Task: estimate the result of a mean-field microkinetic model on r2SCAN+rVV10//rev-vdW-DF2 (worse than guessing on published processes) for IrCp(CO)₂-based thermal ALD of Ir on the Ir(100) substrate with O₃ as the reactant gas (doses: 10 Pa for 2 s then 100 Pa for 10 s, with 5 s purges) (remark: this model missed its lab check; the precursor already loosens a ligand as it lands; the model has no sink for the precursor's carbon, so any that stays limits growth; self-limited growth).
Answer: net Ir growth per cycle (100 °C) 2.5 atoms/nm², net Ir growth per cycle (200 °C) 4.1 atoms/nm², net Ir growth per cycle (300 °C) 4.0 atoms/nm² and net Ir growth per cycle (400 °C) 4.2 atoms/nm²